{"compound": "Mo2RhPt", "space_group": "P4/mmm", "system": "neutral B interstitial, 32-atom cell, from the pure elements", "method": "rev-vdW-DF2", "remark": "doubtful: it includes the strain energy of another functional's geometry", "defect formation energy [eV]": 0.78}
{"compound": "MgBeSe2", "space_group": "Cm", "system": "neutral Se vacancy (next to 2 Be), 48-atom cell, from the pure elements", "method": "r2SCAN meta-GGA", "defect formation energy [eV]": 4.41}
{"compound": "In8P5Sb3", "space_group": "Cm", "system": "neutral Sb-on-P antisite (site 1 of 5), 32-atom cell, from the pure elements", "method": "r2SCAN meta-GGA", "defect formation energy [eV]": 0.47}
{"compound": "Zn4S2SeTe", "space_group": "P3m1", "system": "neutral Zn-on-Te antisite (site 1 of 2), supercell size: 48 atoms, reference: pure elements", "method": "r2SCAN meta-GGA", "defect formation energy [eV]": 2.92}
{"compound": "Sc2Rh4Cu2B", "space_group": "I4/mmm", "system": "neutral Sc-on-Rh antisite, supercell size: 36 atoms, reference: pure elements", "method": "DFT (PBEsol)", "defect formation energy [eV]": 1.20}
{"compound": "PbSiO3", "space_group": "P2/c", "system": "neutral Pb vacancy (site 3 of 3), 60-atom cell, from the pure elements", "method": "r2SCAN meta-GGA", "defect formation energy [eV]": 5.02}
{"compound": "Rh2InP", "space_group": "Pmmn", "system": "neutral In vacancy, supercell size: 32 atoms, reference: pure elements", "method": "r2SCAN meta-GGA", "defect formation energy [eV]": 2.43}
{"compound": "CsLiMgS2", "space_group": "I-4m2", "system": "neutral Li vacancy, supercell size: 25 atoms, reference: pure elements", "method": "PET-OMat-S (machine-learned potential)", "defect formation energy [eV]": 2.97}
{"compound": "MgPd5Bi", "space_group": "P4/mmm", "system": "neutral Mg vacancy, supercell size: 28 atoms, reference: pure elements", "method": "PET-OMAD-S (machine-learned potential)", "defect formation energy [eV]": 3.51}
{"compound": "RbSnCl2I", "space_group": "P-1", "system": "neutral He interstitial defect, supercell size: 30 atoms, reference: pure elements", "method": "PET-OMat-S (machine-learned potential)", "defect formation energy [eV]": 0.18}
{"compound": "CdZn4Se2Te3", "space_group": "Cm", "system": "neutral Se vacancy (next to 1 Cd and 3 Zn), supercell size: 30 atoms, reference: pure elements", "method": "r2SCAN meta-GGA", "defect formation energy [eV]": 3.31}
{"compound": "AgIn2", "space_group": "Fm-3m", "system": "neutral Ag vacancy, Ag-rich environment, 24 atoms per supercell", "method": "MACE-MPA-0 (machine-learned potential)", "defect formation energy [eV]": 0.53}
{"compound": "In3GaP4", "space_group": "P-4m2", "system": "neutral In vacancy (site 1 of 2), supercell size: 32 atoms, reference: pure elements", "method": "HSE06 hybrid DFT", "remark": "doubtful: it includes the strain energy of another functional's geometry", "defect formation energy [eV]": 5.24}
{"compound": "ZrTiSe3Te", "space_group": "P3m1", "system": "neutral Te-on-Ti antisite, supercell size: 54 atoms, reference: pure elements", "method": "DFT-LDA", "remark": "doubtful: it includes the strain energy of another functional's geometry", "defect formation energy [eV]": 3.25}
{"compound": "KBaVF6", "space_group": "P3m1", "system": "neutral F vacancy (site 1 of 2), supercell size: 27 atoms, reference: pure elements", "method": "optB88-vdW", "remark": "doubtful: it includes the strain energy of another functional's geometry", "defect formation energy [eV]": 5.65}
{"compound": "MnRh5Cu2", "space_group": "I4/mmm", "system": "neutral Rh-on-Mn antisite, 32-atom cell, from the pure elements", "method": "DFT-LDA", "remark": "doubtful: it includes the strain energy of another functional's geometry", "defect formation energy [eV]": 0.14}